DFT results

- AuCdSn2 (P-3m1, no. 164): PBEsol density of states within about 0.2 eV of the Fermi energy 0.371 states/eV per atom, mean Fermi speed 8.280 10⁵ m/s
- NiAl3 (nickel trialuminide) (I4/mmm, no. 139): PBEsol density of states within about 0.2 eV of the Fermi energy 0.502 states/eV per atom, mean Fermi speed 6.888 10⁵ m/s
- TiCoAl2 (Fm-3m, no. 225), on the lattice of FeCoAl2: r2SCAN density of states within about 0.2 eV of the Fermi energy 0.756 states/eV per atom, mean Fermi speed 2.390 10⁵ m/s, electron spin polarization in an energy window around E_F 73.57 %, largest local magnetic moment (spin contribution) 0.695 μB
- SrZn2N2 (P2/m, no. 10), +1.6% uniaxial strain along [100]: PBEsol density of states within about 0.2 eV of the Fermi energy 0.211 states/eV per atom, E_strained − E_unstrained 0.995 meV atom⁻¹, longitudinal stress in uniaxial tension (+) or compression (−) 1.489 GPa
- B1 indium arsenide: revPBE density of states within about 0.2 eV of the Fermi energy 0.640 states/eV per atom, mean Fermi speed 7.597 10⁵ m/s, shear modulus (VRH average) 24.42 GPa, polycrystalline Young's modulus (Hill) 64.23 GPa, energy difference ΔE with respect to the zincblende phase 222.0 meV atom⁻¹, Poisson's ratio from the Hill-averaged bulk and shear moduli 0.315; vs experiment: InAs (F-43m): shear modulus 28 GPa, Young's modulus 74 GPa, Poisson's ratio 0.3
- VPtS4 (P2/m, no. 10), at 1 GPa: r2SCAN+D3(BJ) density of states within about 0.2 eV of the Fermi energy 0.438 states/eV per atom, electron spin polarization in an energy window around E_F 62.01 %, largest local magnetic moment (spin contribution) 1.216 μB
- VTaC2 (R-3m, no. 166): r2SCAN density of states within about 0.2 eV of the Fermi energy 0.398 states/eV per atom, mean Fermi speed 5.005 10⁵ m/s
- AuSbO2 (R-3m, no. 166), on the lattice of AuAlO2: revPBE density of states within about 0.2 eV of the Fermi energy 0.422 states/eV per atom, mean Fermi speed 4.665 10⁵ m/s
- Mn2PtNi5 (Pmmm, no. 47): revPBE density of states within about 0.2 eV of the Fermi energy 0.992 states/eV per atom, electron spin polarization in an energy window around E_F 10.68 %, largest local magnetic moment (spin contribution) 3.150 μB
- L12 Ni3Mn: revTPSS density of states within about 0.2 eV of the Fermi energy 0.828 states/eV per atom, electron spin polarization in an energy window around E_F 4.61 %, largest local magnetic moment (spin contribution) 3.203 μB; vs experiment: ordered moment 3.18 μB (powder, for Mn, ordered, W = 0.905, neutron diffraction)
- MoSi (Cmmm, no. 65), on the lattice of TiSi: PBEsol density of states within about 0.2 eV of the Fermi energy 0.918 states/eV per atom
- Pd4SiGe3 (Pm, no. 6), at 5 GPa: TPSS density of states within about 0.2 eV of the Fermi energy 0.246 states/eV per atom
- HfTiNb2N4 (P2/m, no. 10), +0.5% uniaxial strain along [001]: LAK density of states within about 0.2 eV of the Fermi energy 0.393 states/eV per atom, E_strained − E_unstrained 0.271 meV atom⁻¹, longitudinal stress in uniaxial tension (+) or compression (−) 1.748 GPa
- In5Sn (C2/m, no. 12), +0.75% biaxial strain in the (010) plane: PBEsol density of states within about 0.2 eV of the Fermi energy 0.475 states/eV per atom, E_strained − E_unstrained 0.475 meV atom⁻¹, avg. in-plane stress (+ = tension) 0.352 GPa
- LaTe (lanthanum monotelluride) (Pm-3m, no. 221): r2SCAN+D3(BJ) density of states within about 0.2 eV of the Fermi energy 0.988 states/eV per atom, mean Fermi speed 3.871 10⁵ m/s
- Co3PdNi3 (R3, no. 146): AM05 density of states within about 0.2 eV of the Fermi energy 1.037 states/eV per atom, electron spin polarization in an energy window around E_F -72.21 %, largest local magnetic moment (spin contribution) 1.798 μB